Calculations on K on the Y site (K_Y) in AlB2-type YB2 (P6/mmm, no. 191) (1 in 8) with PET-OMat-S (machine-learned potential) yield an energy of substitution of 5.32 eV.

With r²SCAN, we obtain for La on the Ca site (La_Ca) (18-fold site) in Zn7Pt4Ca3 (P-1, no. 2) (1 in 6) an energy of substitution of -0.74 eV.